Computed values

crystal; space group; case; theory; remark; result
Co7Ge3Si3Ti4; R3m, No. 160; -; LAK; -; electronic density of states near the Fermi level (within about 0.4 eV) 0.740 states/eV per atom
AsIn8N7; Cm, No. 8; +2% biaxial strain in the (100) plane, other dimensions held; GGA-PBE; -; "electronic density of states near the Fermi level (within about 0.4 eV) 0.059 states/eV per atom; strain energy per atom 9.714 meV atom⁻¹; average of the two in-plane principal stresses (tension taken as positive) 4.406 GPa"
C5NNb6; C2/m, No. 12; -; r²SCAN; -; electronic density of states near the Fermi level (within about 0.4 eV) 0.341 states/eV per atom
Al3CuNiRh; Cmcm, No. 63; -; r2SCAN+rVV10; -; electronic density of states near the Fermi level (within about 0.4 eV) 0.359 states/eV per atom
N2TiW; P-6m2, No. 187; -; DFT-LDA; -; electronic density of states near the Fermi level (within about 0.4 eV) 0.546 states/eV per atom
ZrNbCN; P4/mmm; P4/mmm order with 33% unlike pairs; r2SCAN+D3(BJ)-ATM; -; "electronic density of states near the Fermi level (within about 0.4 eV) 0.362 states/eV per atom; energy difference ΔE with respect to the P4mm arrangement having 17% dissimilar-atom pairs -12.79 meV atom⁻¹"
Hf3S8V; P2/m, No. 10; -; r2SCAN+rVV10; -; "electronic density of states near the Fermi level (within about 0.4 eV) 0.224 states/eV per atom; spin polarization P close to the Fermi level 79.68 %; maximum local spin moment 1.263 Bohr magnetons"
ordered K0.75Na0.25Au2; P3m1, No. 156; -; GGA-PBE; -; electronic density of states near the Fermi level (within about 0.4 eV) 0.244 states/eV per atom
Ba2Cu2InLaO7; Pmm2, No. 25; -; GGA-PBEsol; doubtful; electronic density of states near the Fermi level (within about 0.4 eV) 0.142 states/eV per atom
CoMn2Ni; Pmmm, No. 47; -0.5% biaxial strain in the (001) plane; GGA-PBEsol; -; "electronic density of states near the Fermi level (within about 0.4 eV) 1.264 states/eV per atom; maximum local spin moment 2.109 Bohr magnetons; strain energy per atom 0.747 meV atom⁻¹; average of the two in-plane principal stresses (tension taken as positive) -2.378 GPa"
Ti8C5; R-3m; at 8 GPa; rSCAN; -; electronic density of states near the Fermi level (within about 0.4 eV) 0.458 states/eV per atom
AgCoGa; P3m1, No. 156; spins alternating (10-11) planes; GGA-PBE; -; "electronic density of states near the Fermi level (within about 0.4 eV) 0.942 states/eV per atom; maximum local spin moment 1.018 Bohr magnetons; total energy with respect to the ferromagnetically initialised solution 61.64 meV per Co atom"
LiInIr4O8; F-43m; -; DFT-LDA; doubtful; electronic density of states near the Fermi level (within about 0.4 eV) 0.350 states/eV per atom
TaNSe; P21/c; +0.8% uniaxial strain along [010]; r²SCAN; -; electronic density of states near the Fermi level (within about 0.4 eV) 0.108 states/eV per atom
ordered PtGe0.125Si0.875; Pm, No. 6; -2.25% biaxial strain in the (010) plane; rev-vdW-DF2; -; electronic density of states near the Fermi level (within about 0.4 eV) 0.243 states/eV per atom
Mo2C; Pbcn; +2% biaxial strain in the (001) plane; GGA-PBEsol; -; "electronic density of states near the Fermi level (within about 0.4 eV) 0.595 states/eV per atom; strain energy per atom 16.67 meV atom⁻¹; average of the two in-plane principal stresses (tension taken as positive) 10.30 GPa"